Relaxed structures from a DFT study of these cases:
- bis(hexafluoroacetylacetonato)copper adsorbed on a full inhibitor layer of aniline (bound by aniline → C6H6N* + ½ H2; 5.4 per nm²) on bare Cu(111)
- the reaction [C6H5N]H* + Cu(hfac)2 → [C6H5N]Cu(hfac)* + Hhfac (Cu(hfac)2 = bis(hexafluoroacetylacetonato)copper) at a full inhibitor layer of aniline (bound by aniline → C6H6N* + ½ H2; 5.4 per nm²) on bare Cu(111)
- the reaction Cu(hfac)2 → Cu(hfac)* + hfac* (Cu(hfac)2 = bis(hexafluoroacetylacetonato)copper) at a full inhibitor layer of aniline (bound by aniline → C6H6N* + ½ H2; 5.4 per nm²) on bare Cu(111)
- bis(hexafluoroacetylacetonato)copper adsorbed on a full inhibitor layer of aniline (bound by aniline → C6H6N* + ½ H2; 5.4 per nm²), less one molecule per cell, on bare Cu(111)
- the reaction Cu(hfac)2 → Cu(hfac)* + hfac* (Cu(hfac)2 = bis(hexafluoroacetylacetonato)copper) at a full inhibitor layer of aniline (bound by aniline → C6H6N* + ½ H2; 5.4 per nm²), less one molecule per cell, on bare Cu(111)
- the reaction [C6H6N]* + Cu(hfac)2 → hfac* + [C6H6N]Cu(hfac) (Cu(hfac)2 = bis(hexafluoroacetylacetonato)copper) at a full inhibitor layer of aniline (bound by aniline → C6H6N* + ½ H2; 5.4 per nm²), less one molecule per cell, on bare Cu(111)

They can include metastable forms and reference structures, such as a clean host or a free molecule. Learned potentials proposed many of the starting structures, and made any amorphous part.

A slab (C52Cu109F12H44N7O4, net moment 0.8 μB), relaxed in r2SCAN+rVV10 with the first 54 atoms held:
228
Lattice="13.0813 0 0 -6.5407 11.3288 0 0 0 30" pbc="T T F"
Cu 2.907 0 6
Cu 7.267 0 6
Cu 11.628 0 6
Cu 0.727 1.259 6
Cu 5.087 1.259 6
Cu 9.448 1.259 6
Cu -1.454 2.518 6
Cu 2.907 2.518 6
Cu 7.267 2.518 6
Cu 0.727 3.776 6
Cu 5.087 3.776 6
Cu 9.448 3.776 6
Cu -1.454 5.035 6
Cu 2.907 5.035 6
Cu 7.267 5.035 6
Cu -3.634 6.294 6
Cu 0.727 6.294 6
Cu 5.087 6.294 6
Cu -1.454 7.553 6
Cu 2.907 7.553 6
Cu 7.267 7.553 6
Cu -3.634 8.811 6
Cu 0.727 8.811 6
Cu 5.087 8.811 6
Cu -5.814 10.07 6
Cu -1.453 10.07 6
Cu 2.907 10.07 6
Cu 1.454 0 8.056
Cu 5.814 0 8.056
Cu 10.174 0 8.056
Cu -0.727 1.259 8.056
Cu 3.634 1.259 8.056
Cu 7.994 1.259 8.056
Cu 1.454 2.518 8.056
Cu 5.814 2.518 8.056
Cu 10.174 2.518 8.056
Cu -0.727 3.776 8.056
Cu 3.634 3.776 8.056
Cu 7.994 3.776 8.056
Cu -2.907 5.035 8.056
Cu 1.454 5.035 8.056
Cu 5.814 5.035 8.056
Cu -0.727 6.294 8.056
Cu 3.634 6.294 8.056
Cu 7.994 6.294 8.056
Cu -2.907 7.553 8.056
Cu 1.454 7.553 8.056
Cu 5.814 7.553 8.056
Cu -5.087 8.811 8.056
Cu -0.727 8.811 8.056
Cu 3.634 8.811 8.056
Cu -2.907 10.07 8.056
Cu 1.454 10.07 8.056
Cu 5.814 10.07 8.056
Cu 6.535 1.21 10.094
Cu 10.893 1.232 10.074
Cu 2.175 1.28 10.133
Cu -0.001 2.477 10.11
Cu 4.347 2.5 10.086
Cu 8.714 2.514 10.066
Cu 6.49 3.748 10.094
Cu 2.175 3.778 10.112
Cu 10.905 3.754 10.073
Cu 4.32 5.002 10.136
Cu 8.73 5.029 10.093
Cu 0.004 5.054 10.093
Cu -2.217 6.28 10.109
Cu 2.187 6.316 10.13
Cu 6.551 6.279 10.088
Cu 4.362 7.537 10.084
Cu 0.027 7.55 10.149
Cu -2.186 8.789 10.079
Cu 2.175 8.799 10.095
Cu -0.031 10.047 10.14
Cu 4.387 10.033 10.079
Cu -4.353 10.055 10.111
Cu -6.523 11.319 10.096
Cu -2.223 11.302 10.125
Cu 2.148 11.327 10.069
Cu -4.358 7.552 10.162
Cu 6.535 8.744 10.162
Cu 7.259 4.938 12.038
Cu 2.933 10.158 11.999
Cu 11.625 0.003 12.09
Cu 5.101 1.214 12.059
Cu 9.454 1.268 12.096
Cu 7.287 2.461 12.061
Cu 11.602 2.49 12.12
Cu 0.671 3.74 12.063
Cu 9.465 3.728 12.105
Cu -1.48 4.986 12.088
Cu 5.112 6.236 12.056
Cu -1.434 7.49 12.063
Cu 7.251 10.012 12.063
Cu 2.819 0.085 12.184
Cu 2.959 2.602 12.166
Cu 5.116 3.736 12.247
Cu 2.817 5.126 12.183
Cu 0.692 6.293 12.249
Cu 3.011 7.634 12.151
Cu -3.603 8.808 12.182
Cu 0.795 8.811 12.213
Cu 5.145 8.797 12.245
Cu -1.519 10.029 12.157
Cu 0.716 11.324 12.231
Cu 0.67 1.251 12.264
Cu 9.452 6.239 12.254
Cu 7.282 7.427 12.295
N 1.821 0.776 13.841
N 3.961 3.311 13.828
N 1.819 5.877 13.847
N 3.946 8.419 13.804
N -2.593 9.485 13.813
N 0.692 10.124 13.801
H 7.491 4.199 13.856
N 8.388 6.786 13.893
H 7.301 9.605 13.998
H 5.432 1.03 14.141
H 0.314 3.627 14.125
H 3.474 4.162 14.106
H 2.323 6.718 14.122
H -1.553 6.966 14.051
H 3.472 9.286 14.059
H -0.225 9.766 14.07
H -3.021 10.357 14.118
H 2.259 1.64 14.157
H 5.179 6.012 14.243
H -4.333 7.658 14.276
H 8.946 0.808 14.372
C 7.857 4.565 14.824
C 1.442 0.078 14.998
C 4.351 2.687 15.027
C 1.37 5.286 15.036
C 8.28 5.89 14.971
C -1.694 7.511 14.991
C 4.366 7.862 15.026
C -2.239 8.799 14.991
C -5.623 10.113 14.957
C 1.36 10.367 15.02
C 5.098 1.508 15.068
C 0.608 4.113 15.062
C 4.972 6.608 15.137
C 8.739 0.143 15.211
H 7.494 2.659 15.722
C 7.837 3.673 15.885
H 6.806 8.395 16.042
H 0.442 8.682 15.992
H -1.029 5.84 16.138
C 7.172 9.41 16.113
C 1.068 9.557 16.128
H 3.767 9.599 16.127
H -0.427 2.66 16.243
C 3.976 3.262 16.25
H 3.388 4.17 16.246
C -1.389 6.858 16.174
C 4.162 8.597 16.201
C -2.465 9.405 16.237
H 6.055 0.038 16.292
C 1.644 0.655 16.26
C 5.47 0.945 16.281
H 2.069 1.649 16.325
C 0.175 3.561 16.259
C 1.694 5.883 16.267
C 8.631 6.3 16.266
H 2.279 6.796 16.278
H -2.913 10.39 16.27
H 5.821 5.143 16.439
C 5.336 6.106 16.38
H -4.142 7.325 16.43
C 9.21 0.467 16.48
H 9.829 1.348 16.605
C 8.223 4.089 17.155
C 8.606 5.415 17.334
C -1.581 7.488 17.4
C 4.493 8.075 17.439
C -2.128 8.766 17.421
C 1.518 9.901 17.391
C -5.711 9.997 17.357
C -5.209 11.291 17.42
C 5.104 1.533 17.486
C 4.353 2.701 17.459
C 0.518 4.152 17.473
C 1.28 5.315 17.461
C 5.08 6.821 17.547
C 2.309 11.031 17.586
H 8.202 3.396 17.987
H 1.247 9.274 18.232
H 8.895 5.773 18.316
H -1.341 6.969 18.321
H 4.315 8.686 18.321
H 7.141 9.434 18.253
H 1.508 0.442 18.376
H 5.409 1.083 18.424
H 4.051 3.186 18.379
H 0.191 3.716 18.407
H 1.547 5.805 18.391
H -2.314 9.27 18.362
H 5.358 6.416 18.513
H 2.646 11.3 18.579
F 11.538 1.611 18.746
C 11.84 1.496 20.054
F 8.339 7.829 20.127
F -0.437 10.106 20.13
F -0.08 2.131 20.26
F 3.496 4.428 20.346
C 11.904 0.011 20.438
O 4.236 10.782 20.42
H 0.945 0.059 20.691
F 10.892 2.131 20.747
Cu 3.929 8.911 20.744
C 6.604 10.769 20.701
F 1.387 4.358 20.83
F -1.263 8.202 20.751
O 2.034 9.332 20.797
O 3.618 7.02 20.883
C 1.114 8.48 20.893
O 5.825 8.528 20.92
C 6.736 9.393 20.883
F -3.969 9.719 20.851
H 0.347 6.485 21.027
C 2.486 6.48 20.96
C 1.234 7.093 20.956
C -4.931 8.8 21.03
C -0.293 9.098 20.995
C 2.551 4.954 21.129
F -4.774 8.271 22.248
F -0.484 9.581 22.231
F 2.851 4.652 22.401

A slab (C41Cu108F6H37N6O2), relaxed in r2SCAN+rVV10 with the first 54 atoms held:
200
Lattice="13.0813 0 0 -6.5407 11.3288 0 0 0 30" pbc="T T F"
Cu 2.907 0 6
Cu 7.267 0 6
Cu 11.628 0 6
Cu 0.727 1.259 6
Cu 5.087 1.259 6
Cu 9.448 1.259 6
Cu -1.454 2.518 6
Cu 2.907 2.518 6
Cu 7.267 2.518 6
Cu 0.727 3.776 6
Cu 5.087 3.776 6
Cu 9.448 3.776 6
Cu -1.454 5.035 6
Cu 2.907 5.035 6
Cu 7.267 5.035 6
Cu -3.634 6.294 6
Cu 0.727 6.294 6
Cu 5.087 6.294 6
Cu -1.454 7.553 6
Cu 2.907 7.553 6
Cu 7.267 7.553 6
Cu -3.634 8.811 6
Cu 0.727 8.811 6
Cu 5.087 8.811 6
Cu -5.814 10.07 6
Cu -1.453 10.07 6
Cu 2.907 10.07 6
Cu 1.454 0 8.056
Cu 5.814 0 8.056
Cu 10.174 0 8.056
Cu -0.727 1.259 8.056
Cu 3.634 1.259 8.056
Cu 7.994 1.259 8.056
Cu 1.454 2.518 8.056
Cu 5.814 2.518 8.056
Cu 10.174 2.518 8.056
Cu -0.727 3.776 8.056
Cu 3.634 3.776 8.056
Cu 7.994 3.776 8.056
Cu -2.907 5.035 8.056
Cu 1.454 5.035 8.056
Cu 5.814 5.035 8.056
Cu -0.727 6.294 8.056
Cu 3.634 6.294 8.056
Cu 7.994 6.294 8.056
Cu -2.907 7.553 8.056
Cu 1.454 7.553 8.056
Cu 5.814 7.553 8.056
Cu -5.087 8.811 8.056
Cu -0.727 8.811 8.056
Cu 3.634 8.811 8.056
Cu -2.907 10.07 8.056
Cu 1.454 10.07 8.056
Cu 5.814 10.07 8.056
Cu 6.544 1.218 10.117
Cu 10.903 1.211 10.115
Cu 2.182 1.278 10.074
Cu -0.024 2.512 10.066
Cu 4.343 2.495 10.12
Cu 8.708 2.505 10.079
Cu 2.183 3.762 10.144
Cu 6.487 3.759 10.118
Cu 10.878 3.762 10.07
Cu 4.334 5.001 10.127
Cu 8.708 5.032 10.115
Cu -0.009 5.059 10.105
Cu -2.23 6.282 10.118
Cu 2.17 6.284 10.077
Cu 6.557 6.289 10.096
Cu 4.379 7.55 10.06
Cu -2.183 8.792 10.084
Cu 2.172 8.839 10.108
Cu 6.563 8.78 10.124
Cu -4.364 10.042 10.087
Cu -0.023 10.059 10.137
Cu 4.363 10.065 10.055
Cu -2.197 11.305 10.106
Cu 2.173 11.306 10.137
Cu 6.517 11.306 10.073
Cu -4.351 7.547 10.161
Cu 0.026 7.557 10.152
Cu 0.685 1.296 12.035
Cu 2.964 7.606 12.005
Cu 2.817 0.056 12.09
Cu 5.092 1.191 12.098
Cu 9.422 1.298 12.099
Cu 7.26 2.485 12.108
Cu 11.591 2.524 12.066
Cu 0.662 3.749 12.084
Cu 9.427 3.744 12.13
Cu -1.511 5.01 12.095
Cu 7.224 4.951 12.102
Cu 5.087 6.3 12.057
Cu -1.451 7.481 12.078
Cu 5.125 8.796 12.106
Cu -1.507 10.028 12.146
Cu -5.794 10.079 12.106
Cu 5.067 3.742 12.247
Cu 2.865 5.107 12.168
Cu 0.715 6.304 12.243
Cu 7.263 7.548 12.25
Cu -3.608 8.814 12.18
Cu 0.789 8.816 12.222
Cu 3.047 10.113 12.193
Cu 7.289 0.002 12.266
Cu 2.877 2.469 12.279
Cu 9.368 6.218 12.309
H 5.085 11.307 12.761
N 4.791 10.428 13.191
N 4.013 3.158 13.805
N 1.952 5.952 13.786
N -2.574 9.459 13.798
N 0.681 10.063 13.769
N 8.219 6.994 13.886
Cu 1.3 0.185 14.028
H 0.074 4.039 14.028
H 5.999 5.459 14.03
H 2.471 6.778 14.086
H -1.678 6.891 14.115
H -0.264 9.927 14.123
H -2.988 10.348 14.083
H 3.385 3.874 14.169
H -4.205 7.7 14.21
H 6.463 2.168 14.416
C 5.334 10.328 14.464
H 8.898 0.64 14.622
H 12.32 1.106 14.685
H 4.742 8.288 14.755
C 4.379 2.366 14.925
C 0.641 4.245 14.945
C 1.528 10.016 14.918
C 1.609 5.251 14.954
C 6.478 5.658 14.995
C 7.635 6.441 15.04
C -1.688 7.504 15.024
C -2.162 8.818 14.984
C 12.556 0.108 15.052
C 5.688 1.932 15.145
F 10.397 2.497 15.123
C 5.298 9.125 15.17
C 2.33 11.098 15.273
F 10.106 4.606 15.461
H 0.83 8.075 15.501
H 2.405 2.467 15.753
C 1.456 8.916 15.776
C 3.421 2.13 15.921
C 9.917 3.394 16.023
H -0.462 2.804 16.077
F 8.587 3.193 16.086
C 0.292 3.576 16.105
H 4.993 4.565 16.085
C 5.894 5.162 16.151
C 2.228 5.552 16.177
H -0.928 5.906 16.23
H 2.996 6.319 16.203
C -1.28 6.928 16.22
C -2.242 9.525 16.193
H -2.619 10.542 16.18
C 8.186 6.717 16.302
C -6.405 11.285 16.287
C 6.04 1.345 16.357
H -4.004 7.329 16.371
C 5.95 8.998 16.385
H 7.068 1.055 16.528
C 3.008 11.102 16.485
H 10.163 0.621 16.766
H 0.562 0.829 16.77
H 5.885 8.058 16.916
C 6.676 10.055 16.933
C 2.111 8.934 17.001
C 3.783 1.576 17.14
C 0.87 3.915 17.325
C 1.846 4.906 17.346
C 5.101 1.193 17.369
C 10.618 3.221 17.408
C 6.455 5.435 17.394
C -1.343 7.647 17.406
C -1.837 8.947 17.386
C 2.882 10.031 17.363
C 7.604 6.217 17.457
O 11.2 2.142 17.58
H 1.998 8.092 17.675
H 3.033 1.459 17.915
H 7.178 9.937 17.884
H 9.9 5.155 17.961
H 0.533 3.429 18.235
H 5.398 0.78 18.325
C 10.505 4.316 18.268
H 6.003 5.043 18.296
H 2.318 5.181 18.283
H -1.021 7.194 18.334
H -1.906 9.518 18.304
H 3.39 10.06 18.319
H 8.05 6.449 18.416
C -1.904 4.363 19.514
F -3.116 6.451 19.91
O -1.087 3.574 19.98
C -2.202 5.588 20.42
F -1.077 6.303 20.626
F -2.655 5.197 21.614

A molecule (C11CuF6H7NO2, net moment 1 μB), relaxed in r2SCAN+rVV10:
28
C11CuF6H7NO2
N 0.375 -0.252 -1.915
C 1.416 -1.133 -1.912
C 1.919 -1.63 -0.691
C 2.973 -2.519 -0.676
C 3.561 -2.942 -1.869
C 3.074 -2.461 -3.083
C 2.019 -1.57 -3.111
H 0.128 0.012 -2.863
H 1.458 -1.298 0.235
H 3.347 -2.89 0.271
H 4.388 -3.639 -1.851
H 3.526 -2.785 -4.013
H 1.641 -1.196 -4.057
Cu -0.535 0.458 -0.529
F -4.777 -0.278 1.048
C -3.841 -0.126 1.994
F -3.527 -1.341 2.464
F -4.384 0.575 3
C -2.594 0.551 1.404
O -2.091 -0.092 0.446
C -2.153 1.752 1.956
C -1.027 2.406 1.458
C -0.59 3.729 2.105
F -1.379 4.094 3.126
F -0.611 4.715 1.198
F 0.661 3.624 2.572
O -0.283 2.051 0.508
H -2.694 2.184 2.782
